Calculated properties

## RuPtNi₃Al₅ (P4mm), (110) facet, slab thickness = 6.3 Å
vdW-DF2 results
density of states within about 0.2 eV of the Fermi energy: 0.512 states/eV per atom